α-cristobalite SiO2(101) with 4.9 single silanols per nm², reaction Zn-O-H* + Hf(NMe2)4 → Zn-O-Hf(NMe2)3* + HNMe2 (next cycle's ligand exchange; following O-H* + ZnMe2 → O-ZnMe* + CH4 and then O-ZnMe* + H2O → O-Zn(OH)* + CH4; the grafted Zn is bonded to one O and one OH of the surface), 1.63 nm² cell
functional: HSE06-D3(BJ)//r2SCAN+rVV10
remark: not checked against measurements
adsorption energy before reaction (negative if bound): -2.00 eV
reaction energy from separated reactants to separated products: -1.52 eV
energy of the adsorbed products relative to the separated reactants, before desorption: -2.76 eV
energy required to desorb the gaseous product: 1.24 eV

monoclinic InGaZnO₄ (P2/m), nearest-neighbor Li(Zn)–Hᵢ pair, Ga and Zn ordered in rows, charge +1, spin 1/2, about C1 symmetry, nucleus: Zn with 4 O at 1.93 to 1.98 Å, 2.53 Å from the atom with the most spin
functional: HSE06 hybrid DFT
remark: the isotropic part lacks core polarization
a_iso(⁶⁷Zn): -16.7 MHz
axial hyperfine parameter b(⁶⁷Zn) (where A∥ = a + 2b): 1.83 MHz